DFT results

crystal; symmetry; experimental value; theory; result
SrCa2Sn3Te6; C2/m; -; r²SCAN+rVV10; elastic tensor component C46 -8.2 GPa
TiVIr2; Cmcm; -; r2SCAN; worst-axis resistivity scaling figure of merit ρ0 × λ 21.1 ×10⁻¹⁶ Ω m²
BaSn2IF5; Pmma; -; r2SCAN; volumetric mass density 5.36 g cm⁻³
Ni2AuSn; Fm-3m; -; r2SCAN; average volume per atom 14.4 Å³ per atom
MgPd6Te; P4/mmm; -; r2SCAN; "L* value 82; CIELAB a* -1; b* value 2; chroma C* 3"
Zr5RuSb2; I4/mcm; -; r2SCAN; "ε1 at 633 nm 4.3; imaginary dielectric function ε2(633 nm) 15"
Bi6VO8(PO4)2; C2; -; r²SCAN+U; "electron density-of-states effective mass 15 m_e; effective conduction band density of states (300 K) 1.4e+21 cm⁻³; energy offset of the next same-spin conduction band 0.09 eV; hole eff. mass 10 m_e; hole density-of-states effective mass 8.4 m_e; valence band effective density of states Nv at 300 K 6.1e+20 cm⁻³"
TiTaC2; P4/mmm; -; r2SCAN; "absolute value of the nuclear quadrupole coupling constant of tantalum 249 MHz; position of the highest-frequency peak in the tantalum NQR spectrum 53.4 MHz"
MnNbTe4; P2/m; -; r²SCAN+rVV10; "number of electrons in occupied 5p states per Te atom 4.3; occupied Te 5p band centre relative to EF -2.86 eV"
Ti2Cu3Si; P6_3/mmc; -; r2SCAN; average volume per atom 13.3 Å³ per atom
Ca6P3O; Cmc21; -; r²SCAN+rVV10; calculated band gap 0.00 eV
ScTiIrO6; P-31c; -; r2SCAN; total magnetic moment per atom 0.00 μ_B/atom
Sc2Co3In9; Cmcm; -; r2SCAN; "NN Co–In separation 2.61 Å; NN Sc–In separation 3.04 Å"
Y3Zn8In; R3m; -; r2SCAN; "ε1 at 633 nm -16; imaginary dielectric function ε2(633 nm) 23"
Hf3Zr3NiBi2; P-62m; -; r2SCAN; "C_abs/V of a small sphere in water (400–700 nm) 14 μm²/μm³; C_abs/V of a small sphere in water (700–1350 nm) 4.6 μm²/μm³"
LaRhPtIn; P-3m1; -; r2SCAN; "EFG Vzz (La) -7.87 ×10²¹ V/m²; EFG asymmetry parameter η at the La site 0.00; absolute value of the nuclear quadrupole coupling constant of lanthanum 39.2 MHz; position of the highest-frequency peak in the lanthanum NQR spectrum 8.40 MHz; EFG Vzz (Rh) 2.11 ×10²¹ V/m²; EFG asymmetry parameter η at the Rh site 0.00"
Cs3ZnMn2Cl9; R3m; -; r²SCAN+U+rVV10 shifted to the HSE06 gap; "energy at which direct absorption first reaches 1 per micrometre 4.85 eV; calculated onset energy in excess of the band gap Eg 0.29 eV; energy at which direct absorption first reaches 10 per micrometre 5.80 eV; direct absorption coefficient at 589 nm 0.00 per μm; ideal solar cell efficiency for a 0.5 μm thick absorber with direct absorption only 0.0 %"
GaP3O9; P2_1/c; -; r²SCAN with spin–orbit coupling; "VB spin splitting 0.00 meV; valence-band spin-splitting constant 0.00 eV Å; conduction-band spin splitting 0.00 meV; spin-splitting coefficient αCB 0.00 eV Å"
BiMnSn2Se5; Cmc2_1; -; r²SCAN+rVV10; "absolute value of the nuclear quadrupole coupling constant of manganese 26.5 MHz; position of the highest-frequency peak in the manganese NQR spectrum 7.71 MHz"
La2Ni3PtP4; P-4m2; -; r2SCAN; average interband contribution to Im(ε) in the 800–2500 nm range 29
CaAg7Ga5; Imm2; -; r2SCAN; "ε1 at 633 nm -19; imaginary dielectric function ε2(633 nm) 23"
K3PbMn2F9; P-3m1; -; r²SCAN+U; heat of formation -2.89 eV/atom
AgGaSnSe4; I-4; -; r²SCAN+rVV10; "EFG Vzz (Sn) 2.56 ×10²¹ V/m²; EFG asymmetry parameter η at the Sn site 0.00; EFG Vzz (Se) -25.3 ×10²¹ V/m²; EFG asymmetry parameter η at the Se site 0.95"
VMoNi6; Pmm2; -; r2SCAN; worst-axis resistivity scaling figure of merit ρ0 × λ 24.6 ×10⁻¹⁶ Ω m²
PdF2-type NiF2; Pa-3; "NiF2 (P42/mnm): Néel temperature 73.22 K (heat capacity); NiF2 (rutile, P42/mnm): Curie-Weiss temperature -115.6 K (magnetic susceptibility)"; r²SCAN+U; "AFM ordering temperature (TN) 7.9 K; mean-field estimate of the ordering temperature 21 K; Curie–Weiss temperature -60 K; total magnon bandwidth W_mag 10 meV"
Rb2Y2HfSe6; C2/m; -; r²SCAN+rVV10; "m*h,b 0.45 m_e; m*h,a 0.49 m_e; mh* (⊥ ab plane) 13 m_e"
Al2Se3; Cc; -; r²SCAN with spin–orbit coupling; "VB spin splitting 4 meV; conduction-band spin splitting 0.00 meV"
Hf3AuC2; P6_3/mmc; -; r2SCAN; "interband ε2 at 0.5 eV 34; interband ε2 at 0.75 eV 35; interband ε2 at 1 eV 27; interband ε2 at 1.25 eV 21; interband ε2 at 1.5 eV 23; interband ε2 at 2 eV 21"
FrPuF6; R-3; -; r²SCAN+U; local magnetic moment on Pu 2.68 μ_B
CaHfSb2; R-3m; -; r²SCAN+rVV10; heat of formation -0.91 eV/atom
AcCrPuO6; P-31c; -; r2SCAN; "valence band effective density of states Nv at 300 K 3.4e+20 cm⁻³; E(VB) − E(VB−1) in the spin channel of the valence-band maximum 0.00 eV; E_VBM − E_VBM(opposite spin) 1.36 eV"
CeAgAsO; P4/nmm; -; r2SCAN; "L* value 68; CIELAB a* 18; b* value 39; chroma C* 43"